ZrWO4 (P2/c); PBE; density of states N(E) averaged over approximately E$_F$ ± 0.4 eV 0.614 states/eV per atom